compound, space group, case, method, electron affinity [eV]
NbVF6, "P-1, triclinic", "(011) surface plane, terminated by F over 2 F, from the bulk band edges", r2SCAN+U, 4.30
C4H14MnN8O6, "P-1, triclinic", "(111) surface plane, terminated by H (out of CH3N) over O, half a layer of H, half a layer of H, half a layer of H, O, N, CH2N (out of CH3N) and CH, from the bulk band edges", HSE06, 3.02
MoSb2O6, "P-1, triclinic", "(001) surface plane, terminated by 4 O over 4 Sb, from the bulk band edges", r2SCAN, 5.44
MgHgSe2, R3m, "(01-18) surface, ending in MgHgSe2 over MgHgSe2, from the bulk band edges", HSE06, 5.01
ordered Ga0.75Al0.25N, "Pm, monoclinic", "(010) surface plane, terminated by Ga2N2 over GaAlN2, from the bulk band edges", HSE06, 2.84
TiSi2O6, C2/c, "(11-1) surface, ending in O over Si, from the bulk band edges", r2SCAN, 4.85
Sr2PtIrO6, "C2/m, monoclinic", "(100) surface plane, terminated by Sr over O, from the bulk band edges", r2SCAN, 1.58
GdP5, "P21/m, monoclinic", "(010) surface plane, terminated by P over P, P and P, from the bulk band edges", HSE06, 4.85
alpha-strontium cyanamide, -, "(011) surface plane, terminated by N over SrC, from the bulk band edges", r2SCAN, 0.80
La2Mo3O12, C2/c, "(110) surface, ending in O over half a plane of O, MoO, half a plane of O and O, from the bulk band edges", r2SCAN, 4.42
anti-Ruddlesden-Popper Na4OI2, -, "(001) surface plane, terminated by I over Na, from the bulk band edges", HSE06, 1.83
AuSnF6, "P-1, triclinic", "(010) surface plane, terminated by F over F and F, from the bulk band edges", r2SCAN+rVV10, 7.05
Ba2LaFe3O9, P-3m1, "(01-12) surface, ending in half a plane of O over BaFeO, from the bulk band edges", r2SCAN, 4.56
C9H9ClCuN5, "P-1, triclinic", "(011) surface plane, terminated by H over half a layer of H and C, from the bulk band edges", HSE06, 2.62
CsLiCdP2O7, "Pmc21, orthorhombic", "(110) surface plane, terminated by 2 Cs over O, from the bulk band edges", HSE06, 1.37
LiCaSb, "Pnma, orthorhombic", "(001) surface plane, terminated by Ca over Sb, from the bulk band edges", HSE06, 1.46